Computed values

When rhombohedral Ba₂NH (#166) is calculated with r2SCAN with HSE06 band edges, the p type limit above valence band is 1.15 eV and the n type limit below conduction band is 0.01 eV.

We ran r2SCAN+rVV10 with HSE06 band edges on PtO2 (P63mc) (remark: only lower bounds) and found that its p type limit above valence band is -0.59 eV and its n type limit below conduction band is -0.42 eV.

We ran r2SCAN with HSE06 band edges on stannite Cu₂CdGeSe₄ (#121) and found that its p type limit above valence band is 0.11 eV and its n type limit below conduction band is 0.15 eV.

When monoclinic NdCuS₂ (#14) is calculated with r2SCAN with HSE06 band edges, the p type limit above valence band is -0.15 eV and the n type limit below conduction band is 0.91 eV.